1. NbCo₂Cu in Fm3̄m, No. 225, neutral cobalt vacancy, 32 atoms/cell: GGA-PBEsol density of states within about 0.4 eV of the Fermi energy 0.675 states/eV per atom
2. MnNiCu₂ in I4̄m2, No. 119, (100) slab, 3.6 Å slab: GGA-PBEsol density of states within about 0.2 eV of the Fermi energy 0.636 states/eV per atom, maximum local spin moment 3.852 Bohr magnetons